Calculated properties

According to r2SCAN, cubic CsSnBr3 [Pm-3m] (-0.5% biaxial strain in the (110) plane) (remark: doubtful: the result may have an error that comes from the set-up or the analysis) has a CBM effective mass of 0.13 m_0.
At the LDA level, Au3TaS2Te2 [Cmm2] (-0.8% biaxial strain in the (010) plane) shows a CBM effective mass of 0.25 m_0.
According to r2SCAN, Ga2AlSbAs2 [Cm] (+2% biaxial strain in the (001) plane) has a CBM effective mass of 0.06 m_0.
As measured, unstrained SnO2 (P42/mnm) has an electron mass of 0.3 m_e (density-of-states). At the PBEsol level, tetragonal rutile tin dioxide (+1.5% biaxial strain in the (001) plane) shows a CBM effective mass of 0.16 m_0.
At the PBEsol level, Y2GaN3 [P3m1] shows a CBM effective mass of 0.28 m_0.
According to LAK, a two-dimensional (2D) nanosheet of PbSe (lead selenide) (+2% biaxial strain in its plane) has a CBM effective mass of 0.15 m_0.
According to PBEsol, rhombohedral GaInO<sub>3</sub> (gallium indium oxide) [R32] has a CBM effective mass of 0.18 m_0.
At the PBE level, tetragonal Pb<sub>2</sub>TiSnO<sub>6</sub> (lead titanium tin oxide) [P4mm] shows a CBM effective mass of 0.78 m_0.
At the PBE+U level, monoclinic HfSiO<sub>4</sub> (hafnium silicate) [C2] (on the lattice of TiSiO4) shows a CBM effective mass of 0.66 m_0.
At the LAK level, orthorhombic GaAl<sub>4</sub>P<sub>5</sub> (gallium aluminum phosphide) [Imm2] (-1% uniaxial strain along [010]) (remark: doubtful) shows a CBM effective mass of 0.36 m_0.
At the PBE+D3(BJ) level, monoclinic SnMgO<sub>2</sub> (tin magnesium oxide) [P2<sub>1</sub>/m] (-1.5% biaxial strain in the (001) plane, other dimensions held) shows a CBM effective mass of 0.61 m_0.
According to PBEsol, monoclinic CdMgSe<sub>2</sub> (cadmium magnesium selenide) [Cm] has a CBM effective mass of 0.12 m_0.
According to PBE, a sheet of In2SeS (+1% biaxial strain in its plane) has a CBM effective mass of 0.21 m_0.
At the PBEsol level, LaYAl2O6 [I-42m] (+1.6% uniaxial strain along [100]) shows a CBM effective mass of 0.64 m_0.
At the r2SCAN level, orthorhombic GaAl<sub>2</sub>N<sub>3</sub> (gallium aluminum nitride) [C222] (+1% biaxial strain in the (100) plane) shows a CBM effective mass of 0.28 m_0.
According to optB86b-vdW, monoclinic aluminum niobate [C2/m] (+1.5% biaxial strain in the (100) plane) (remark: doubtful) has a CBM effective mass of 1.36 m_0.
According to LDA, cubic Al1 B3 P4 [P-43m] (+1.5% uniaxial strain along [111]) has a CBM effective mass of 0.46 m_0.
At the GLLB-SC level, monoclinic Hf2 N2 O1 [Cc] (remark: doubtful) shows a CBM effective mass of 1.15 m_0.
At the GLLB-SC level, monoclinic Ge4 S1 Se2 Te1 [Pm] (+1.5% uniaxial strain along [010]) shows a CBM effective mass of 0.30 m_0.
At the LDA level, hexagonal Ge1 O4 Ti1 [P6<sub>3</sub>mc] shows a CBM effective mass of 4.04 m_0.
At the LDA level, ScHO2 [Cmc21] (at 2 GPa) (remark: doubtful) shows a CBM effective mass of 1.52 m_0.
At the PBEsol level, rhombohedral ScInGa<sub>2</sub>O<sub>6</sub> (scandium indium gallium oxide) [R3] (+0.75% biaxial strain in the (0001) plane) shows a CBM effective mass of 0.28 m_0.
Experimentally, CdS (phase not stated) has an electron mass of 0.21 m_e (averaged effective mass). At the TPSS level, zinc-blende CdS [F-43m] shows a CBM effective mass of 0.13 m_0.
At the non-SCC DFTB+LJ (tight binding) level, hexagonal BN (boron nitride) [P6<sub>3</sub>/mmc] (+1% biaxial strain in the (0001) plane) shows a CBM effective mass of 0.63 m_0.
According to PBE+D3(BJ), monoclinic Cs1 H2 O4 Sb1 [P2<sub>1</sub>] has a CBM effective mass of 0.64 m_0.
At the PBEsol level, tetragonal NbPO<sub>5</sub> (niobium oxyphosphate) [P4/nmm] (remark: doubtful) shows a CBM effective mass of 1.64 m_0.
At the LDA level, Al2Se3 [R-3c] shows a CBM effective mass of 0.10 m_0.
According to PBEsol, tetragonal Hf<sub>2</sub>PtNiGe<sub>2</sub> (hafnium platinum nickel germanide) [P-4m2] (remark: doubtful: the gap is so narrow that the bands may be inverted) has a CBM effective mass of 0.65 m_0.
At the PBE level, trigonal C6 Ge1 Si5 [P3m1] (+1.5% uniaxial strain along [11-20]) shows a CBM effective mass of 0.41 m_0.
According to mBJ, orthorhombic MgZn<sub>2</sub>Te<sub>3</sub> (magnesium zinc telluride) [Imm2] (+3% biaxial strain in the (001) plane, other dimensions held) has a CBM effective mass of 0.19 m_0.
According to PBEsol, tetragonal BaSrTi<sub>2</sub>O<sub>6</sub> (BST50) [I4mm] (+1.2% biaxial strain in the (001) plane) has a CBM effective mass of 0.58 m_0.
According to PBE, monoclinic Ga<sub>5</sub>AlP<sub>6</sub> (gallium aluminum phosphide) [Cm] (-3% uniaxial strain along [010]) has a CBM effective mass of 0.34 m_0.